SiClF2* on TiSi2(131) (C54 phase, Si/Ti termination, cell with a < b < c) by rev-vdW-DF2 -> shortest interfacial F–Ti bond, adsorbate F to surface Ti 2.10 Å, shortest Si_ads–Si_surf distance 2.46 Å, shortest interfacial Si–Ti bond, adsorbate Si to surface Ti 2.79 Å, shortest interfacial Cl–Ti bond, adsorbate Cl to surface Ti 2.40 Å, largest F-Si bond length inside the adsorbate 1.78 Å, intra-adsorbate Si–Cl bond length 2.43 Å
t-phase HfO2 (P42/nmc) with 3.12% Ca (cation-site basis) and 1.56% compensating O vacancies (O-site basis), εxx = εyy = 0% referred to the polar phase's (111) plane, this phase's own lowest-energy orientation, one SQS realization, Hf31CaO63 by DFT (LDA) (remark: not checked against measurements; the tetragonal cell is distorted, and is tetragonal only on average) -> shortest lattice parameter of the pseudocubic cell 5.026 Å, middle pseudocubic lattice parameter 5.030 Å, maximum pseudocubic lattice parameter 5.099 Å
SiI3* → SiI2* + I* on Cu(111) by harmonic transition-state theory on r2SCAN+rVV10//rev-vdW-DF2 (remark: the same calculation in rev-vdW-DF2 missed its lab check on barriers; the path may rise further; only an estimate, as no saddle converged; further bonds break past the saddle) -> log10 of the forward rate coefficient in s⁻¹ at 200 °C 12.1, log10 of the forward rate coefficient in s⁻¹ at 300 °C 12.1, log10 of the forward rate coefficient in s⁻¹ at 400 °C 12.1, log10 of the backward rate constant in site⁻¹ s⁻¹ at 300 °C and unit coverages 7.5
amorphous In-Ga-Zn-O (In:Ga:Zn = 1:1:2), In atom (bonded to 5 O; 3.06 Å from the defect) at interstitial H (charge +1; as a hydroxyl; nearest metals Ga at 2.3 Å, Zn at 2.4 Å, Zn at 2.5 Å, Zn at 2.6 Å and In at 3.1 Å) by DFT (r2SCAN) (remark: such values missed their lab check, which had only other elements; a learned potential made the glass) -> ¹¹⁵In quadrupolar coupling constant C_Q -204 MHz, quadrupolar asymmetry 0.83